At the r²SCAN level, Co substituting for Si at the (101) twin boundary in MnP-type NiSi (substituting on the most open Si site, one solute atom per 1.01 nm²) (remark: not checked against measurements; the solute relaxes over 1 Å off that site) shows a segregation energy from substitutional solution in the NiSi bulk (negative when the solute is bound) of -0.07 eV.
At the RPBE level, Cl-on-Si substitution at the coincidence heterointerface of Pnma NiSi(010) and WC-prototype TaN(0001) with Ta termination (area per solute 1.42 nm², supercell with 5:19 surface cells, rotation angle 7.4°, in-plane strains in TaN of 3.5% and -3%) (remark: not checked against measurements; an idealized interface, with no sites tried inside the TaN) shows a solute binding energy at the most stable site relative to a substitutional site in bulk NiSi, negative if bound of -1.38 eV.